Calculated properties

formula	case	method	remark	Ga 2p3/2 binding energy (referenced to the vacuum level of the adsorbate-free surface, calibrated to one measured line) [eV]
bare amorphous InGaZnO4	surface Ga atom (bonded to 4 O, and to N of the adsorbate; 2.0 Å below the adsorbate-free surface's top heavy atom) beside intact adsorbed Zr(NMe2)4, coverage 0.86 per nm²	HSE06 ΔSCF on r²SCAN+rVV10 geometries	its lab check passed, but had no case like this; one small patch, and a learned potential made the glass; partly dissociated, with a bond stretched by over 18%; its calibration, in a metal, may not carry over	1123.19